First-principles data

monoclinic HfO2, sodium substituting for hafnium, in the q = -3 charge state | DFT (PBEsol) | nearest-neighbor Na–O distance: 2.17 Å | spring constant for stretching between sodium and the closest oxygen atom: 3.0 eV/Å² | separation of sodium from its 2nd nearest neighbouring oxygen atom: 2.19 Å | k_stretch(Na–O) for the 2nd closest O atom to Na: 2.6 eV/Å² | separation between sodium and its 3rd closest neighbouring oxygen atom: 2.25 Å | Na–O stretching force constant for the 3rd nearest O atom: 1.9 eV/Å²
alpha-Al2O3 (R-3c), interstitial Na, charge +1 | DFT (PBEsol) | shortest Na–O distance around Na (×6): 2.04 Å | longitudinal force constant Φ_L(Na–O) for the 6 O atoms nearest to Na: 6.8 eV/Å² | shortest Na–Al distance around Na (×2): 2.21 Å | longitudinal force constant Φ_L(Na–Al) for the 2 Al atoms nearest to Na: 7.4 eV/Å²